Calculated properties

compound; symmetry; case; theory; remark; result
free-standing (101) slab of tetragonal (P42/nmc) HfO2 with 5 cation layers; -; indexing cell 3.6 Å × 3.6 Å × 5.2 Å, HCl uptake of 3 per 45 Å² per side; r2SCAN+rVV10; "not checked against measurements; it may have no barrier to the lower form; only metastable"; "diagonal component of the surface stress tensor along the 7.13 Å cell edge (tension positive) 0.15 N/m; surface stress in the in-plane direction orthogonal to the 7.13 Å edge of the surface cell (positive values tensile) 2.03 N/m; absolute in-plane shear surface stress parallel to the 7.13 Å cell edge 0.62 N/m"
interstitial H in a-InGaZnO4 cooled at a rate of 270 K ps⁻¹; -; q = -1, d(H–Zn) = 1.80 Å, d(H–In) = 1.83 Å, d_min(H···O) = 2.79 Å; r²SCAN; "a learned potential made the glass; this method's wavenumbers just missed their lab check"; "top harmonic frequency among the H vibrations 1533 cm^-1; Bader charge of the hydrogen atom -0.43 e"
antipolar orthorhombic (Pbca) HfO2 doped with 3.12 cat.% Mg, charge-compensated by oxygen vacancies on 1.56% of the O sites; -; in-plane lattice fixed to the polar phase's (001) plane at -2% biaxial strain, most stable orientation of this phase, one Hf31MgO63 special quasirandom structure; r2SCAN+rVV10; not checked against measurements; total energy difference with respect to the Pca2_1 ferroelectric film -48.6 meV per formula unit
gas-phase dissociation Ti(NMe2)2(OH)⁺ → Ti(NMe2)2 + OH⁺; -; -; ωB97M-V//ωB97X-D3(BJ); not checked against measurements; dissociation energy (T = 0 K) 12.10 eV
atomic Cl adsorbed on Ir(111); -; -; rev-vdW-DF2; this method missed its lab check on binding energies; "adsorption free energy in the harmonic approximation at 200 °C and 10 Pa -2.22 eV; adsorption free energy in the harmonic approximation at 300 °C and 10 Pa -2.01 eV; adsorption free energy in the harmonic approximation at 400 °C and 10 Pa -1.80 eV"
gaseous Ga(OSiH3); -; name: (siloxo)gallium; ωB97X-D3(BJ); -; "zero-point energy correction 0.781 eV; largest harmonic wavenumber 2234 cm^-1"
methyl-terminated OSG (SiCOH) with Me/Si ≈ 0.67 (Si27C18O45H54 cell); -; reaction Si-CH3 + H2S → Si-SH + CH4 of one molecule with one Si-CH3 bond, one bond chosen for a low TS, 1.84 Å long, coordination 3 O + 1 C at the attacked Si and 3 H + 1 Si at the leaving C, angles to the bond at that C 109°, 112°, 112°; PBE0-D3(BJ) on r2SCAN+rVV10 geometries; the glass is a bond-switching model; "calculated Γ-point band gap of the cell before the molecule is introduced 7.97 eV; calculated Γ-point band gap of the supercell in the pre-reaction complex 6.40 eV; calculated HOMO–LUMO gap of the transition-state cell at Γ 5.83 eV; calculated Eg (supercell, Γ, product state) 6.92 eV"
amorphous SiO2 with a surface OH concentration of 4.1 × 10¹⁴ cm⁻²; -; "etch step (*O)2SiF2 + HF(g) + iPrOH(g) → (*O)SiF3 + *OH + CH3(CH(CH3)(OH))(g) (HF breaking the Si-O back bond, with iPrOH as the proton's relay; once the site has reacted with 1 HF), at the Si atom initially bonded to two F (1.57, 1.58 Å) and two O (1.60, 1.61 Å), 1.61 Å bond cleaved, 1.45 nm² surface cell"; transition-state theory on HSE06-D3(BJ)//r2SCAN+rVV10 with a CCSD(T) cluster correction; "r2SCAN+rVV10 missed its lab check on barriers; one patch of a glass that a learned potential made; one site of one small amorphous model; the products lie above the transition state; the surface is metastable, as it has a lower form"; "log₁₀ of the surface reaction rate constant k (s⁻¹) from the adsorbed state at 25 °C 3.9; log₁₀ of the surface reaction rate constant k (s⁻¹) from the adsorbed state at 250 °C 7.9; log₁₀ of the surface reaction rate constant k (s⁻¹) from the adsorbed state at 600 °C 9.9"
reaction Mo(acac)3(g) + 6 O3(g) → Mo(s) + 9 CO2(g) + 6 CO(g) + 21/2 H2(g); -; acac: acetylacetonate; ωB97M(2) with measured sublimation enthalpies; the same calculation in ωB97M-V missed its lab check; ΔH_rxn(298 K) -41.45 eV
Au; Fm-3m; under (001)[110] shear, all other stress components relaxed; PBEsol; -; "shear stress based on instantaneous area at a shear strain γ of 1.4% 0.46 GPa; shear stress based on instantaneous area at a shear strain γ of 3.5% 1.13 GPa; shear stress based on instantaneous area at a shear strain γ of 7% 1.94 GPa"
gas-phase reaction TaF4(NHMe) → TaHF4 + HN=CH2; -; -; PBE0-D3(BJ); "not checked against measurements; the saddle lies below the separated products"; "enthalpy of activation, ΔH‡, at T = 298 K for one step 205.6 kJ/mol; entropy of activation at 298 K and 1 bar (one step) -6 J/(mol K)"
In-doped wurtzite Al0.75Sc0.25N with In on 12.5% of cation sites; -; fully relaxed, single Al30Sc12In6N48 SQS, single domain; r²SCAN; not checked against measurements; "C11 305 GPa; C12 139 GPa; C13 122 GPa; C33 247 GPa; C44 93 GPa"
B20 RuSi; -; interstitial Ni atom, atoms exchanged with reservoirs of the pure elements; HSE06; "an unsure finite-size correction; a lower state may be missing; a hybrid suits this metal reservoir poorly; not checked against measurements"; "defect formation energy at mid-gap 2.88 eV; equilibrium charge state for a mid-gap Fermi level 0.00 e; formation energy in the 0 charge state with the Fermi level at the valence band maximum 2.88 eV; formation energy in the -1 charge state with the Fermi level at the valence band maximum 3.34 eV; formation energy in the -2 charge state with the Fermi level at the valence band maximum 3.90 eV"
gas-phase reaction GeBr2I⁻ → GeBrI + Br⁻; -; -; ωB97M-V//ωB97X-D3(BJ); not checked against measurements; dissociation energy (T = 0 K) 2.10 eV
AlN(0001) with a mixed 3:1 NH2:NH3 termination, one group on every top Al atom; -; "reaction N-H* + Hf(MeCp)2Me2 → N-Hf(MeCp)2Me* + CH4 (with that N pulled off the surface in the product's settled form, so that the unit has no bond to the surface; Hf(MeCp)2Me2 = dimethylbis(methylcyclopentadienyl)hafnium), cell footprint 1.00 nm², gas pressure set to 10 Pa"; transition-state theory on optB88-vdW//r2SCAN+rVV10; "r2SCAN+rVV10 missed its lab check on sticking probabilities; a product has no bond to the surface, and might desorb; the polar slab has an unscreened field; the saddle covers only part of the step"; lg(k_rev/s⁻¹), T = 250 °C -4.5
β-Si3N4; P6_3/m; As dopant on a N site, As_N at Wyckoff position 6h, q = 0, relaxed off-center, defect concentration 1 × 10²⁰ cm⁻³, orientational average; PBEsol (partly with r2SCAN force constants) + T-matrix and Boltzmann transport; "the same calculation in r2SCAN missed its lab check; may not be converged in the phonon mesh; this method makes the pure crystal's conductivity far too high"; "thermal conductivity (lattice part, 200 K) 80.3 W/(m·K); thermal conductivity (lattice part, 400 K) 49.2 W/(m·K); thermal conductivity (lattice part, 600 K) 36.4 W/(m·K)"
Gd-substituted anatase TiO2 with 2 Gd on the Ti sublattice and 1 vacancy on the O sublattice per 8 f.u.; -; minimum-energy configuration among those examined, no residual stress, sp. gr. P1, anatase parent-cell axes (a ≤ b), monodomain at constant strain and 0 K; r2SCAN+rVV10 with PBEsol's Born charges and ε∞; "this method missed its lab check; the anatase cell is probably only metastable; the anatase cell is partly reconstructed"; "lowest principal value of the static dielectric constant κ 20.9; intermediate principal static dielectric constant 25.5; largest eigenvalue of the static dielectric tensor 29.5"
short-circuited Pd/PbTiO3/Pd heterostructure (tetragonal P4mm film, all layers (001)-oriented); -; 17 cation planes thick, ending in PbO, fcc Pd strained to fit the film, abrupt single-domain model; PBEsol on r2SCAN+rVV10 geometries; "the same calculation in r2SCAN+rVV10 missed its lab check; includes any change in the interface's bonding"; change in the interfacial barrier EC − EF on ferroelectric switching (P away from minus toward the electrode) 0.69 eV
Y-doped layered hexagonal GaN (16.7% of cation sites, layers held flat); -; -2% biaxial strain relative to the wurtzite phase's (0001) plane, one Ga40Y8N48 SQS cell; HSE06 on r2SCAN+rVV10 geometries; this method missed its lab check; calculated electronic band gap (counting any defect levels) 2.80 eV
amorphous multicomponent oxide with In, Ga and Zn cations in a mole ratio of 4:2:3; -; O atom (neighbours Ga at 1.87 Å (which has 4 O), In at 2.04 Å (5 O), In at 2.19 Å (6 O)), quenched, defect-free, sample ID 1, 1 eV broadening applied, energy calibrant: measured ZnO peak; r2SCAN with a full core hole; "such values missed their lab check; a learned potential made the glass"; "oxygen K-edge photoabsorption onset (defined by σ reaching 0.25 Mb) 532.12 eV; center of gravity of the O K-edge absorption from 528 to 548 eV 538.48 eV; energy position of peak 1 of 2 in the O K-edge X-ray absorption near-edge structure 534.3 eV; photon energy of O K-edge absorption peak 2 of 2 537.1 eV"
initially clean asymmetric-dimer Si(100)-p(2×2) with HCl added to a coverage of 5.1 × 10¹⁴ cm⁻²; -; recoil ejection of Cl from the surface, T = 0 K, cell area A = 1.18 nm², outward recoil ⊥ surface, outermost Cl bound to 1 surface Si; RPBE on r2SCAN geometries; the same calculation in r2SCAN missed its lab check on differences between elements' cohesive energies; unrelaxed removal energy of neutral Cl (all atoms fixed) 3.93 eV
neutral complex [Co(C5H7O2)(OH)(H2O)3] in water; -; "octahedral, quartet, ligand bound by 2 carbonyl O; ligand, in any protonation state: acetylacetonate"; ωB97M-V/SMD//B3LYP-D4 with 12 explicit outer waters; -; net IAO charge on the outer-sphere waters -0.17 e
amorphous In-Ga-Zn oxide (In:Ga:Zn = 4:1:1); -; "O atom (bonded to 2 In and 1 Ga; 3.58 Å from the defect) at an O vacancy (charge +2; the missing O was bonded to 3 In and 1 Ga; nearest metals In at 2.2 Å, In at 2.4 Å, Ga at 2.6 Å, In at 2.8 Å and In at 3.8 Å)"; LAK on r2SCAN geometries; "such values missed their lab check; a learned potential made the glass"; C_Q(¹⁷O) 4.62 MHz
gas-phase dissociative ionization e⁻ + HfEt → Hf⁺ + C2H5 + 2 e⁻; -; -; r2SCAN-D4//ωB97X-D3(BJ); "not checked against measurements; an atom's spin-orbit lowering may be too small"; minimum energy thermochemically required for the reaction at 0 K 9.16 eV